First-principles data

Task: estimate the DD-RSH-CAM result for smithsonite (zinc carbonate) (at 4.5 GPa).
Answer: calculated minimum direct band gap 9.399 eV